formula, space group, system, theory, result
iridium, "Fm-3m, no. 225", substitutional Fe, RPBE on r2SCAN geometries, μ(Fe) 2.58 μB
titanium disilicide, "Fddd, no. 70", "Fe diffusion by exchange with a vacancy, occupying the Ti lattice site, associated with a missing Ti atom, lattice constants in the order c > b > a", optB86b-vdW on r2SCAN geometries, μ(Fe) at the transition state 0.0 μB